First-principles data

r²SCAN predicts that BaLuAuS₂Te [Cmcm] has a ρ of 7.007 g/cm^3, a mean nearest-neighbor separation of 2.707 Å, a length of lattice vector a of 4.108 Å, a unit-cell parameter b of 14.78 Å, a unit-cell edge length c of 10.95 Å and an average of the 4 shortest interatomic distances from the Au site of 2.623 Å.